DFT results

Crystal	Symmetry	Case	Theory	Result
Cu3PSb	#187	-	PBE+D3	volume 18.9 Å³/atom
wurtzite BeTe	#186	-0.75% biaxial strain in the (0001) plane	DFT (PBE)	strain normal to the (0001) plane 0.237 %